Q: What does r2SCAN+rVV10 give for the cubic YPd<sub>3</sub>(100)/orthorhombic CaH<sub>2</sub>(001) interface?
A: The shortest interfacial contact distance is 1.74 Å and the interfacial dipole shift is 2.40 eV.

Q: What does r2SCAN+rVV10 give for P63mc BeO(0001)A on P63/mmc MoS2(0001)?
A: The shortest interfacial contact distance is 2.97 Å and the interfacial dipole shift is 0.0731 eV.

Task: estimate the r2SCAN+rVV10 result for the tetragonal TaO<sub>2</sub>(100)/aragonite-type LaBO<sub>3</sub>(100) interface, lattice match 4.
Answer: shortest interfacial contact distance 2.08 Å and interfacial dipole shift 1.62 eV

Q: What does r2SCAN+rVV10 give for the body-centered tetragonal In(101)/monoclinic Al<sub>2</sub>O<sub>3</sub>(100) interface?
A: The shortest interfacial contact distance is 3.16 Å and the interfacial dipole shift is 0.341 eV.

Task: estimate the r2SCAN+rVV10 result for the cubic YMg(100)/cubic BaSnO<sub>3</sub>(100) interface.
Answer: shortest interfacial contact distance 1.88 Å and interfacial dipole shift -0.262 eV

Q: What does r2SCAN+rVV10 give for the L12 ThRh<sub>3</sub>(100)/P-AuBr(001) interface?
A: The shortest interfacial contact distance is 2.64 Å and the interfacial dipole shift is -0.0452 eV.

Task: estimate the r2SCAN+rVV10 result for the cubic ZrMo<sub>2</sub>(111)/monoclinic Te<sub>2</sub>O<sub>5</sub>(001) interface.
Answer: shortest interfacial contact distance 1.99 Å and interfacial dipole shift -2.14 eV

Q: What does r2SCAN+rVV10 give for the tetragonal Ba<sub>3</sub>In<sub>2</sub>O<sub>6</sub>(001)/cubic Si(100) interface?
A: The shortest interfacial contact distance is 1.65 Å and the interfacial dipole shift is -1.50 eV.

Task: estimate the r2SCAN+rVV10 result for the hexagonal Ti(0001)/rhombohedral YOF(0001) interface, lattice match 2.
Answer: shortest interfacial contact distance 2.12 Å and interfacial dipole shift 2.07 eV

Task: estimate the r2SCAN+rVV10 result for the bcc Ta(111)/cubic HfO<sub>2</sub>(111) interface.
Answer: shortest interfacial contact distance 1.98 Å and interfacial dipole shift -0.190 eV

Task: estimate the r2SCAN+rVV10 result for Fm-3m Al(100) on P4/nmm AgLaOS(102).
Answer: shortest interfacial contact distance 1.79 Å and interfacial dipole shift 0.883 eV

Task: estimate the r2SCAN+rVV10 result for the orthorhombic AuSn<sub>4</sub>(010)/half-Heusler ThNiSn(100) interface.
Answer: shortest interfacial contact distance 2.67 Å and interfacial dipole shift 0.760 eV